DFT results

crystal; symmetry; system; theory; remark; result
tetragonal Al1 Ga1 Ni1 Ru1; P4mm, No. 99; (001) biaxial strain, ε = -2%; LDA; -; mean atomic volume 12 Å³ per atom
Pd2Ni2SiGe3; Pm; -; r2SCAN; doubtful: it includes the strain energy of another functional's geometry; formation energy -0.4 eV per atom